Computed values

GaInS3 monolayer, α-In2Se3 structure, sulfur-gallium-sulfur-indium-sulfur from the bottom, the polar form is the one with its fourfold metal below, in a form that is polar, but stacked as AbBaC, on its own relaxed lattice by DFT (LDA) (remark: not checked against measurements) -> relative energy with respect to the polar structure 4.99 meV per 5-atom cell
single-layer α-In2Se3-structured Ga2SSe2 with atomic planes Se/Ga/S/Ga/Se from the bottom up, in a form with sixfold metals and the middle anion centred (AbCaB), on the polar form's lattice by HSE06 on r²SCAN+rVV10 geometries (remark: not checked against measurements) -> relative energy with respect to the polar structure 668.74 meV per 5-atom cell
AlInSe3 monolayer, α-In2Se3 structure, selenium-aluminum-selenium-indium-selenium from the bottom, the polar form is the one with its fourfold metal below, in a form with sixfold metals and the middle anion off-centre, on its own relaxed lattice by DFT-r2SCAN (remark: not checked against measurements) -> relative energy with respect to the polar structure 178.52 meV per 5-atom cell
an α-In2Se3-type monolayer of Al2SSe2 (S-Al-Se-Al-Se from the bottom), the polar form is the one with its fourfold metal below, in a form with the polarity reversed, on its own relaxed lattice by r²SCAN+rVV10 (remark: not checked against measurements) -> relative energy with respect to the polar structure 56.82 meV per 5-atom cell